Computed values

Within optB88-vdW//rev-vdW-DF2, the surface reaction CH3C(O)CHCHCHCH* + O* ⟶ CH3C(O)CHCHCHC* + OH* on the Ru(0001) slab (remark: not checked against measurements) is found to have a ΔE_rxn (species adsorbed separately) of 0.36 eV.
Within r2SCAN-D4//ωB97X-D3(BJ), the gas-phase ion-pair formation e⁻ + triaz → (CH3)2CHNNN⁻ + iPr⁺ + e⁻ (parent molecule: the neutral radical of the 1,3-diisopropyltriazenido ligand) (remark: not checked against measurements) is found to have a thermodynamic threshold energy at 0 K of 7.88 eV.
Within rev-vdW-DF2//r2SCAN+rVV10, the reaction O-H* + HfCp(NMe2)3 → O-Hf(C5H5)(NMe2)2* + HNMe2 (HfCp(NMe2)3 = (cyclopentadienyl)tris(dimethylamido)hafnium) at a full inhibitor layer of butylamine (bound by BuNH2 + OH* → C4H10N* + H2O; 4.2 per nm²), less one molecule per cell, on amorphous HfO2 surface bearing 6.7 OH groups per nm² (supercell area of 1.19 nm²) (remark: not checked against measurements; a surface atom is drawn up, over an unknown barrier; one patch of a glass that a learned potential made; the top may be a constrained point on the way into the layer) is found to have a transition-state energy relative to the separated reactants of 0.70 eV and a transition-state destabilization by the inhibitor (positive if raised), inhibited minus uninhibited surface at their respective best sites of 2.11 eV.
the gas-phase reaction TiEt2 → TiEt + Et was studied in ωB97M(2)//PBE0-D3(BJ) (remark: a ground state's spin is unsure), where its DH_298 (bond dissociation enthalpy) equals 245.0 kJ/mol.
the gas-phase oxidative addition Rh(acac) + SiH2Cl2 → RhH(SiHCl2)(acac) (acac: acetylacetonate) was studied in ωB97X-D3(BJ) (remark: the bond is only partly broken in the product), where its Hirshfeld partial charge on Rh in the reaction product equals 0.21 e.
the gas-phase reaction Zr(NH2)2(NMe2)2 → Zr(NH2)(NMe2)2 + NH2 was studied in a collision-limit estimate on CCSD(T)//PBE0-D3(BJ) (remark: not checked against measurements), where its upper bound on log10(k∞/s⁻¹) at 200 °C equals -27.5, its upper bound on log10(k∞/s⁻¹) at 300 °C equals -19.7 and its upper bound on log10(k∞/s⁻¹) at 400 °C equals -14.2.
a single substitutional H impurity in the surface plane of Cu(111) (H sits at the side of the vacancy, whose formation is included) was studied in RPBE on rescaled rev-vdW-DF2 geometries (remark: the same calculation in rev-vdW-DF2 missed its lab check on pure metals; metastable, as the impurity lies lower away from the site), where its substitution energy (H taken from gaseous ½ H2, Cu returned to solid Cu) equals 1.07 eV and its ΔE_seg (this site minus the equivalent site at 4.1 Å depth) equals -0.22 eV.
Within r2SCAN+rVV10, P42/nmc tetragonal Hf0.5Zr0.5O2 containing 12.5% yttrium and 12.5% niobium on the metal sites (relaxed lattice parameters and positions (zero stress), one Hf12Zr12Y4Nb4O64 SQS, no configurational averaging) is found to have an Y effective coordination number of 7.8, a mean bond distance of Y to its bonded neighbours of 2.312 Å, a Hf effective coordination number of 6.8, a mean bond distance of Hf to its bonded neighbours of 2.145 Å, a Zr effective coordination number of 6.7 and a mean bond distance of Zr to its bonded neighbours of 2.151 Å.
The reaction [C2H3O2]* + WF6 → F* + [C2H3O2]WF5* at a full inhibitor layer of acetic acid (bound by AcOH → C2H3O2* + ½ H2; 5.6 per nm²) on clean (100) surface of TiN (1.78 nm² periodic slab, gas held at 10 Pa) was studied in transition-state theory on r2SCAN+rVV10 (remark: not checked against measurements; an unconfirmed saddle; its electronic state is in doubt; the adsorbed precursor is ionized, so this holds only at about one per cell; the product can fall back, so it assumes a further step that takes 1 s; with estimated vibrations), where its log₁₀ of the net reaction rate per surface site (s⁻¹) at 250 °C, side reactions ignored equals -6.2, its log₁₀ of the net reaction rate per surface site (s⁻¹) at 400 °C, side reactions ignored equals -7.7 and its log₁₀ of the net reaction rate per surface site (s⁻¹) at 550 °C, side reactions ignored equals -8.6.
an isolated pair of neutral Be and B atoms (lowest electronic state found, head-on collision, by centre-of-mass energy) was studied in scalar-relativistic MP2 (remark: not checked against measurements), where its minimum approach distance at an energy of 1000 eV equals 0.1447 Å and its minimum approach distance at an energy of 3000 eV equals 0.0666 Å.
gaseous RuCl3(NH2) (name: amidotrichlororuthenium) was studied in binary-encounter-Bethe (BEB) theory on Hartree-Fock orbitals with an ωB97M-V threshold (remark: not checked against measurements; Hartree-Fock's electronic state may differ from DFT's), where its total electron impact ionisation cross-section at 70 eV equals 15.9 Å², its total electron impact ionisation cross-section at 100 eV equals 15.6 Å², its total electron impact ionisation cross-section at 200 eV equals 12.5 Å², its total electron impact ionisation cross-section at 500 eV equals 7.35 Å² and its total electron impact ionisation cross-section at 1000 eV equals 4.46 Å².
SO2 adsorbed on hydroxylated monoclinic ZrO2(-111), with 4.5 bridging OH per nm² (coverage 0.75 per nm², intact) was studied in rev-vdW-DF2//r2SCAN+rVV10 (remark: not checked against measurements; a bond of the surface opens), where its adsorption energy (negative if bound) equals -1.44 eV.
The B_Si–O_N center in β-Si3N4 (charge -1, spin 1/2, on the N site with 3 Si at a mean 1.74 Å, about C1 symmetry, nucleus: O with 2 Si at 1.63 to 1.64 Å, part of the defect, 2.71 Å from the atom with the most spin) was studied in r2SCAN on HSE06 geometries (remark: this charge is never the stable one; in a test radical the isotropic part was over 25% off the all-electron value), where its isotropic hyperfine interaction with the oxygen-17 nucleus equals -8.14 MHz and its anisotropic part b of the ¹⁷O hyperfine interaction (A∥ = a_iso + 2b) equals -0.60 MHz.
The reaction Si-O + NH3 → Si-NH2 + H-O of one molecule with one Si-O bond in amorphous Si28B6P4O75 (BPSG, 3 B : 2 P : 14 Si) (a single typical 1.61 Å bond between the attacked Si (bound to 4 O) and the leaving O (bound to 2 Si, bond angle 139°)) was studied in r2SCAN on r2SCAN+rVV10 geometries (remark: the same calculation in r2SCAN+rVV10 missed its lab check on reaction energies; the glass is a bond-switching model; other bonds change too), where its reaction energy ΔE referenced to the isolated molecule and the bare glass, negative if favorable equals 0.94 eV.
a peroxide defect formed by hole self-trapping (charge state +2) in amorphous In-Ga-Zn-O (In:Ga:Zn = 5:1:3) (localized within a few Å of an O site at the valence band maximum, originally coordinated by one Zn (2.00 Å) and two In (2.09, 2.14 Å)) was studied in HSE06 (remark: a learned potential made the glass; not checked against measurements, and a related check on crystals missed; a single hole may be bound too weakly; one site in one model), where its defect correlation energy U_eff equals -0.66 eV.
the reaction C2H5Cl(g) → CH3CHCl(g) + H(g) (parent molecule: chloroethane) was studied in r2SCAN-D4//ωB97X-D3(BJ) (remark: not checked against measurements), where its BDE(0 K) equals 3.86 eV.
Within a collision-limit estimate on ωB97M(2)//PBE0-D3(BJ) with Lindemann falloff, the gas-phase reaction Ir(C2H4)2Cp → Ir(C2H4)Cp + C2H4 (remark: not checked against measurements) is found to have an upper-limit log10 k (k in s⁻¹) at 300 °C with 100 Pa of N2 as bath gas of -1.2.
a Si dangling bond (backed by two C and one N) near the interface of nitrided SiO2 on 4H-SiC(11-20) (0.6 Å into the 4H-SiC from interface 2, total charge +1, reaction: Si-H + H on an anion → bare Si + H2) was studied in r2SCAN + transition-state theory with a kT/h prefactor (remark: one path at one site in one model; the reactants have a lower arrangement; the same calculation in HSE06 missed its lab check), where its log10 of the ZPE-corrected forward rate constant in s⁻¹ at 125 °C equals 8.7 and its log10 of the ZPE-corrected forward rate constant in s⁻¹ at 400 °C equals 10.6.
(3-aminopropyl)triethoxysilane adsorbed on amorphous SiO2 surface bearing 4.1 OH groups per nm² (1.45 nm² periodic slab, gas held at 10 Pa) was studied in transition-state theory on optB88-vdW//r2SCAN+rVV10 (remark: not checked against measurements; one patch of a glass that a learned potential made; the slab has a lower form), where its log10 of the equilibrium site occupancy (fraction of sites) by the intact molecule at 250 °C, neglecting reactions equals 0.0.
Within RPBE//rev-vdW-DF2, the reaction Hf(HN(CH3)2)(N(CH3)2)2(NH)* → Hf(N(CH3)2)2(NH)* + HN(CH3)2* on Hf/N-terminated HfN(100) (remark: this method puts whole depositions too far uphill; the program warned about an electronic state) is found to have a ΔE_rxn (species adsorbed separately) of 0.18 eV.
the gas-phase reaction Pt(MeCp)2 → Pt(MeCp) + MeCp was studied in a collision-limit estimate on CCSD(T)//PBE0-D3(BJ) (remark: not checked against measurements), where its upper bound on log10(k∞/s⁻¹) at 200 °C equals -15.8, its upper bound on log10(k∞/s⁻¹) at 300 °C equals -9.4 and its upper bound on log10(k∞/s⁻¹) at 400 °C equals -4.8.
gaseous Co(Me-amd)2 (10 Pa in 100 Pa of N2, Me-amd: N,N'-dimethylacetamidinate) was studied in unimolecular rate theory on ωB97M(2)//PBE0-D3(BJ) (remark: the same calculation in ωB97M-V missed its lab check on main-group rates; a ground state's spin is unsure), where its log₁₀ k_uni,tot (s⁻¹), upper bound for one-step decomposition at T = 100 °C equals -17.9, its log₁₀ k_uni,tot (s⁻¹), upper bound for one-step decomposition at T = 200 °C equals -9.8, its log₁₀ k_uni,tot (s⁻¹), upper bound for one-step decomposition at T = 300 °C equals -4.6, its log₁₀ k_uni,tot (s⁻¹), upper bound for one-step decomposition at T = 400 °C equals -0.9 and its temperature for an upper-limit total one-step unimolecular decomposition rate of 0.01 s⁻¹ equals 365 °C.
cation-deficient rocksalt Al0.67Sc0.33N with 18.8% Hf and 6.25% compensating vacancies on the cation sublattice (relaxed lattice parameters and positions (zero stress), one Al20Sc16Hf9N48 SQS, no configurational averaging) was studied in r2SCAN (remark: the same calculation in HSE06 missed its lab check), where its theoretical electronic band gap (counting any defect levels) equals 0.82 eV.
The etch step (*Ge)2GeF2 + H2O(g) → (*Ge)GeF2(OH) + *GeH (H2O breaking the Ge-Ge back bond; once the site has reacted with 1 HF) on (2×1) Ge(100) with one hydrogen atom chemisorbed on each atom of the surface dimers (in-plane cell area of 1.28 nm²) was studied in transition-state theory on RPBE//r2SCAN+rVV10 (remark: r2SCAN+rVV10 missed its lab check on barriers), where its log₁₀[r(1 Torr, 25 °C)/s⁻¹] for reaction from the gas phase (r per free site) equals -22.2, its log₁₀[r(1 Torr, 250 °C)/s⁻¹] for reaction from the gas phase (r per free site) equals -11.5 and its log₁₀[r(1 Torr, 600 °C)/s⁻¹] for reaction from the gas phase (r per free site) equals -5.7.
Within r2SCAN + defect scattering theory, W_Si in NbSi2 in P6222, No. 180 (remark: not checked against measurements) is found to have a direction-averaged residual resistivity per atomic percent in the dilute limit of 67.7 μΩ cm per at.%, an a-axis residual resistivity per atomic percent in the dilute limit of 76.3 μΩ cm per at.% and a c-axis residual resistivity per atomic percent in the dilute limit of 50.5 μΩ cm per at.%.
gaseous Ru(CO)4(SMe2)⁻ (doublet, in loosely held pieces, anion of: tetracarbonyl(dimethyl sulfide)ruthenium) was studied in ωB97X-D3(BJ), where its Hirshfeld charge on Ru equals 0.09 e and its unpaired spin population on ruthenium from Hirshfeld analysis equals 0.50.
Within DD-PBE0 on HSE06 geometries, Cu_Si in Si2N2O in Cmc21, No. 36 (charge -1, spin 1, about C1 symmetry, nucleus: Cu with 1 O at 1.82 Å and 3 N at 1.87 to 1.91 Å, part of the defect and with the most spin) (remark: not checked against measurements) is found to have a ⁶³Cu quadrupole coupling constant C_Q of -50.2 MHz.
Within ωB97M-V//ωB97X-D3(BJ), the gas-phase reaction CH3C(O)OH + Si(OCH3)(OSiH3)3 → CH3OH + Si(OSiH3)3(OC(O)(CH3)) (second reactant: a molecular model of a methoxy group; surface modeled: silica) (remark: not checked against measurements) is found to have a molar reaction enthalpy Δ_rH at T = 298 K of 2.2 kJ/mol, a ΔG of reaction at 100 °C and 1 bar of 13.7 kJ/mol, a ΔG of reaction at 200 °C and 1 bar of 15.8 kJ/mol, a ΔG of reaction at 300 °C and 1 bar of 17.6 kJ/mol and a ΔG of reaction at 400 °C and 1 bar of 19.3 kJ/mol.
A freestanding 1.19-nm-diameter nanowire oriented along the [100] direction of NiSi in Pnma, No. 62 (48-atom Ni24Si24 repeat unit) was studied in r2SCAN (remark: this method missed its lab check on elements' work functions), where its work function Φ equals 4.78 eV.
Within transition-state theory with Eckart tunneling on PBE0-D3(BJ)//ωB97X-D3(BJ), the gas-phase silylation Cu(acac)2 + SiH4 → Cu(SiH3)(acac) + Hacac (Hacac: acetylacetone (enol), acac: acetylacetonate) (remark: not checked against measurements) is found to have a log10(k_∞/cm³ molecule⁻¹ s⁻¹) at 100 °C of -30.2, a log10(k_∞/cm³ molecule⁻¹ s⁻¹) at 200 °C of -26.5, a log10(k_∞/cm³ molecule⁻¹ s⁻¹) at 300 °C of -24.0 and a log10(k_∞/cm³ molecule⁻¹ s⁻¹) at 400 °C of -22.2.
Within r2SCAN + T-matrix and Boltzmann transport, O_P in zinc-blende BP (charge state q = 0, spin S = 1/2, defect density 1×10²⁰ cm⁻³) (remark: this method missed its lab check; leaves out scattering by the defect's spin or reorientation) is found to have an average phonon-defect relaxation rate 1/τ at 1.5 THz, force-constant change only of 0.067 ns⁻¹, an average phonon-defect relaxation rate 1/τ at 2 THz, force-constant change only of 0.22 ns⁻¹, an average phonon-defect relaxation rate 1/τ at 3 THz, force-constant change only of 1.2 ns⁻¹, an average phonon-defect relaxation rate 1/τ at 4 THz, force-constant change only of 4.9 ns⁻¹, an average phonon-defect relaxation rate 1/τ at 6 THz, force-constant change only of 58 ns⁻¹ and an average phonon-defect relaxation rate 1/τ at 8 THz, force-constant change only of 82 ns⁻¹.
the reaction Ir(MeCp)(cod)* + O* → Ir(cyclo[C(CH2)CHCHCHCH])(cod)* + OH* on Ir(211) (cod: 1,5-cyclooctadiene) was studied in harmonic transition-state theory on rev-vdW-DF2 (remark: this method missed its lab check on barriers), where its common logarithm of the rate constant of the forward reaction in s⁻¹ per site, at 200 °C and unit coverages equals -2.0, its common logarithm of the rate constant of the forward reaction in s⁻¹ per site, at 300 °C and unit coverages equals 0.5, its common logarithm of the rate constant of the forward reaction in s⁻¹ per site, at 400 °C and unit coverages equals 2.3 and its log10 of the site-normalized backward rate constant in s⁻¹ at unit coverages, 300 °C equals -5.5.